Simulation summary

La3Pd (space group Cmcm) by r²SCAN+SOC → average DOS within approximately ±0.4 eV of the Fermi level 1.263 states/eV per atom
RuPt2(001) surface (space group I4/mmm, no. 139), t_film = 5.8 Å by r²SCAN+SOC (remark: doubtful) → average DOS within approximately ±0.2 eV of the Fermi level 1.317 states/eV per atom
Sr2Zn4GeSi3 (space group P-4m2), neutral Si-on-Zn antisite (site 3 of 3), 30-atom cell by HSE → average DOS within approximately ±0.4 eV of the Fermi level 0.157 states/eV per atom
Zr3CrO (space group Cmcm, no. 63) by DFT-LDA → average DOS within approximately ±0.4 eV of the Fermi level 0.951 states/eV per atom
Cu2CdSiSSe3(010) surface (space group Cm, no. 8), t_film = 4.0 Å by GGA-PBEsol → electron affinity χ 3.94 eV
ScW (space group P4/nmm, no. 129) by SG4 (remark: doubtful: it includes the strain energy of another functional's geometry) → formation energy 0.13 eV/atom
stannite Cu2CdSnSe4 (space group I-42m, no. 121), tantalum substitutional on tin, site fraction 1/4 by GGA-PBEsol (remark: doubtful) → net μ_spin per cell 0.481 μB, largest single-site spin moment (m_max) 0.192 μB
Ta3W2Mo(110) surface (space group P4/mmm, no. 123), t_film = 4.5 Å by MACE-MPA-0 (machine-learned potential) → surface energy σ 2.79 J/m²
Zn3STe2 (space group Imm2) by r²SCAN+SOC → calculated energy gap 1.38 eV
PtCu2(10-10) surface (space group P-3m1, no. 164), t_film = 6.9 Å by GGA-PBEsol → surface energy σ 2.02 J/m²
BaPt4In6(100) surface (space group I-42m, no. 121), t_film = 10.6 Å by HISS → calculated energy gap 0.00 eV
Ti2Se5S (space group Pm, no. 6) by rev-vdW-DF2 → average DOS within approximately ±0.4 eV of the Fermi level 0.216 states/eV per atom, E_mix (ref. TiS3 and TiSe3, both P21/m) 3.842 meV atom⁻¹
LaZrNi8B2 (space group P6/mmm), neutral La-on-Ni antisite (6-fold site), 36-atom cell by rMS-RPBEl → average DOS within approximately ±0.4 eV of the Fermi level 0.555 states/eV per atom
CuCdGaS3 (space group Cm, no. 8) by HSE → volume 21.0 Å³/atom
NbNi2Zn3(101) surface (space group P4/mmm, no. 123), t_film = 10.9 Å by r²SCAN-L (remark: doubtful: it includes the strain energy of another functional's geometry) → surface energy σ 1.91 J/m²
KLaSSe(11-20) surface (space group R3m, no. 160), t_film = 10.8 Å by r²SCAN → electron affinity χ 2.10 eV
ScCuSe2(11-20) surface (space group P3m1, no. 156), t_film = 11.7 Å by MACE-MPA-0 (machine-learned potential) → surface energy σ 0.50 J/m²
Y5Pd4In (space group P4/mmm, no. 123) by rMS-RPBEl (remark: doubtful: it includes the strain energy of another functional's geometry) → formation energy -0.82 eV/atom
MoNi2Si3 (space group Pmc21), neutral Ni vacancy (next to 3 Mo, 2 Ni and 5 Si), 24-atom cell by GGA-PBEsol → average DOS within approximately ±0.4 eV of the Fermi level 0.294 states/eV per atom
Zr2Pt2AlBi(110) surface (space group I-42d, no. 122), t_film = 6.7 Å by HISS+SOC → calculated energy gap 0.00 eV
Cu2Al3 (space group P-3m1, no. 164) by EAM (force field) → volume 13.7 Å³/atom
ScPd5As (space group P4/mmm, no. 123), gallium substitutional on arsenic, site fraction 1/4 by r²SCAN → average DOS within approximately ±0.4 eV of the Fermi level 0.196 states/eV per atom
Y3LuS3O4 (space group Amm2) by SCAN (remark: doubtful: it includes the strain energy of another functional's geometry) → formation energy -3.22 eV/atom
Mg3Y2Au4, (10-10)-cut slab, around 8 Å in thickness, indices relative to the ordered structure's axes by HSE12 → WF 3.23 eV
MoWPt4 (space group P6/mmm, no. 191) by EAM (force field) → E_mix (ref. MoPt2 and WPt2, both P6/mmm) -2.026 meV atom⁻¹
Bi2Sb4STe8 (space group Cm, no. 8), isolated sheet, 2-layer by HSEsol+SOC → ionization potential (IP) 5.10 eV
InGa2Al3As6 (space group Pmm2, no. 25), neutral arsenic vacancy (next to 2 Ga and 2 In), 24-atom supercell, referenced to the pure elements by PET-OMat-S+D3(BJ) (machine-learned potential) → formation energy E_f 2.24 eV
Fe3SnC (space group Pm-3m, no. 221) by r²SCAN → average DOS within approximately ±0.4 eV of the Fermi level 0.806 states/eV per atom
TiMnO4 (space group Cccm, no. 66), neutral titanium-on-manganese antisite defect, 36-atom supercell, referenced to the pure elements by MS1 (remark: doubtful: it includes the strain energy of another functional's geometry) → formation energy E_f -3.28 eV
Ga8P2As3Sb3 (space group P3m1, no. 156), neutral interstitial antimony, cell size N_atoms = 48 by r²SCAN (remark: doubtful: the cell, or its vacuum, may be too small for this result) → maximum host-atom displacement 2.023 Å
Y6GeP2Se3 (space group P-1), neutral Se vacancy (site 2 of 2), 36-atom cell, from the pure elements by GGA-PBEsol (remark: doubtful: it relaxed to a cell whose proportions differ from the given one's by over 8%) → formation energy E_f 4.25 eV
Pd2S3 (space group Pmmn, no. 59), isolated sheet, 2-layer by rVV10 → ionization potential (IP) 5.10 eV